RbLiTeCl$_6$ (P312, trigonal), (11$\bar{2}$0) slab, 6.6 Å slab
functional: HSE12s
theoretical energy gap: 2.9 eV

ordered Cd$_{0.2}$Hg$_{0.8}$Te (Imm2, orthorhombic), (100) slab, 4.6 Å slab
functional: DFT-HSE06
theoretical energy gap: 2.1 eV
expt.: bulk Cd0.2Hg0.8Te (alloy, F-43m): band gap 0.16 eV (298 K, optical absorption)

Zr$_3$SSe$_5$ (Cm, monoclinic)
functional: HSE06+D3
theoretical energy gap: 1.1 eV

HfSeTe (P-3m1), sheet, 1 layer
functional: rev-vdW-DF2
theoretical energy gap: 0.0 eV

CuGeAsSe (R3m, rhombohedral), (11$\bar{2}$0) slab, 7.9 Å slab
functional: vdW-DF2
theoretical energy gap: 0.3 eV

W2Pt4Ni3, (100) film, about 8 Å thick (on the ordered crystal's own axes), with Pd for the outermost Ni
functional: DFT-HSE06
theoretical energy gap: 0.0 eV

Y3ScC2Se2 (P3m1), (11-20) surface, 3.7 Å film
functional: DFT-PBEsol
theoretical energy gap: 1.1 eV

hafnium iron germanide HfFe$_4$Ge$_2$ (P4$_2$/mnm, tetragonal), (100) slab, 3.5 Å slab
functional: DFT-HSE06
theoretical energy gap: 0.0 eV

barium strontium silver oxide BaSr$_2$Ag$_3$O$_6$ (C2/m, monoclinic)
functional: DFT-HSE06
theoretical energy gap: 0.0 eV

Eu$_2$H$_3$Br (P$\bar{3}$m1, trigonal)
functional: DFT-PBEsol
theoretical energy gap: 0.0 eV

MgYbGa$_4$ intermetallic (P$\bar{6}$m2, hexagonal), (11$\bar{2}$0) slab, 10.9 Å slab
functional: DFT-HSE06
theoretical energy gap: 0.0 eV

Ge2ZnO2BrCl (P-1)
functional: SCAN0
theoretical energy gap: 4.4 eV

lead mercury fluoride Pb$_2$HgF$_6$ (Immm, orthorhombic), (110) slab, 10.0 Å slab
functional: HISS+SOC
theoretical energy gap: 5.0 eV

WRhNi$_6$ intermetallic (I4/mmm, tetragonal), (100) slab, 9.1 Å slab
functional: DFT-HSE06
theoretical energy gap: 0.0 eV

A15 Nb$_3$Pb
functional: DFT-HSE06
theoretical energy gap: 0.0 eV
expt.: band gap 0 eV (A15, a metal, no gap)

ordered Ba$_{0.75}$Ca$_{0.25}$S (Cmmm, orthorhombic)
functional: DFT-HSE06
theoretical energy gap: 3.1 eV